Computed values

orthorhombic Cl2 O4 Pb1 Sb2 Sn1 (Amm2, No. 38) by PBEsol => calculated energy band gap 1.56 eV
orthorhombic Al4 Cu1 Ni2 (Amm2, No. 38), (010) surface plane, 6.9 Å thick film by LDA => calculated energy band gap 0.00 eV
TiB (Cmcm) by HSE06 => calculated energy band gap 0.00 eV [measured: TiB (Pnma): band gap 0 eV (a metal, no gap)]
Bi2S2Se (Immm), (010) surface, 5.5 Å film by N12-SX => calculated energy band gap 2.02 eV
Li2Ba2SbBi (P-6m2), (11-20) surface, 7.4 Å film by HSE06 => calculated energy band gap 0.62 eV
cubic F1 Na3 Te1 (Pm-3m, No. 221) by HSE06 => calculated energy band gap 3.12 eV
rhombohedral Ru1 Ti4 (R-3m, No. 166), (10-10) surface plane, 5.1 Å thick film by HSE06 => calculated energy band gap 0.00 eV
rhombohedral Hf1 Pt1 Se6 Sn1 (R3, No. 146), 2D sheet, layer number N = 1 by HSE06+D3(BJ) => calculated energy band gap 1.58 eV
rhombohedral zirconium disulfide (R-3m, No. 166), 2D sheet, 4-layer by HISS => calculated energy band gap 2.22 eV [measured: bulk ZrS2 (phase not stated): band gap 1.68 eV (indirect)]
orthorhombic Ge1 Mn1 Ni1 (Cmcm, No. 63) by HSE06 => calculated energy band gap 0.00 eV
rhombohedral Co1 Li2 Mg1 N2 (R3m, No. 160) by SOGGA (remark: not the ground state) => calculated energy band gap 0.00 eV
rhombohedral La2 O6 Pt1 Zn1 (R-3, No. 148) by vdW-DF3-opt1 => calculated energy band gap 1.82 eV
monoclinic ordered Mg$_{0.4}$Cd$_{0.4}$Zn$_{0.2}$S$_{0.6}$Se$_{0.4}$ (Cm, No. 8) by PBEsol => calculated energy band gap 1.54 eV
monoclinic Ag2 Ca3 F8 (P2/m, No. 10), (001) surface plane, 9.6 Å thick film by r2SCAN => calculated energy band gap 3.08 eV
rhombohedral Pd2 Pt1 Se3 Te3 (R3, No. 146) by N12-SX => calculated energy band gap 0.00 eV
tetragonal Cd2 In1 Na1 S4 (I-42m, No. 121), (100) surface plane, 15.1 Å thick film by HISS => calculated energy band gap 2.63 eV
orthorhombic Pt1 Si2 (Pnnm, No. 58) by WC => calculated energy band gap 0.00 eV
monoclinic Bi5 Sb1 Te9 (Cm, No. 8) by rev-vdW-DF2 => calculated energy band gap 0.25 eV
hexagonal Ga1 Ni1 Ti1 (P-62m, No. 189), (10-10) surface plane, 11.6 Å thick film by PBEsol => calculated energy band gap 0.00 eV
rhombohedral ordered In$_{0.2}$Ga$_{0.8}$P (R3m, No. 160), (11-20) surface plane, 7.8 Å thick film by HSE06 => calculated energy band gap 1.91 eV
tetragonal Au1 Cl6 Cs1 Cu1 Rb1 (I-4m2, No. 119) by HSE06 => calculated energy band gap 1.36 eV
Mg6Ir2Rh, (0001) film, about 8 Å thick (on the ordered crystal's own axes), with Ag for the outermost Mg by optB88-vdW => calculated energy band gap 0.00 eV
cubic Ca6 Hf1 S8 (Fm-3m, No. 225) by LAK => calculated energy band gap 2.95 eV
tetragonal Ba4 In1 Mg1 (P4/mmm, No. 123), (110) surface plane, 6.0 Å thick film by HSE06 => calculated energy band gap 0.00 eV
rhombohedral As1 In6 N1 P4 (R3, No. 146) by vdW-DF-C09 => calculated energy band gap 0.00 eV
Sr6Pt2Au (P-31m) by PBEsol => calculated energy band gap 0.00 eV
trigonal Pb2 S2 Sn1 Te1 (P-3m1, No. 164), (10-10) surface plane, 11.1 Å thick film by HSE06 (remark: doubtful: the cell's symmetry or starting geometry may have kept it from a lower structure) => calculated energy band gap 1.26 eV
hexagonal C2 Se1 Sn1 Zr4 (P-6m2, No. 187) by PBEsol => calculated energy band gap 0.00 eV
Ta2CrS6 (C2/m), sheet, 2 layers by r2SCAN => calculated energy band gap 0.00 eV
rhombohedral tin arsenide (R3m, No. 160), 2D sheet, layer number N = 1 by HSE06+D3(BJ) => calculated energy band gap 1.87 eV
FrNa2AsS4 (I-42m) by HSE06 => calculated energy band gap 3.31 eV
C2 Ta1 V1, film with its surfaces parallel to the (100) planes, thickness ≈ 13 Å, Nb substituted for the outermost V by HSE06 => calculated energy band gap 0.00 eV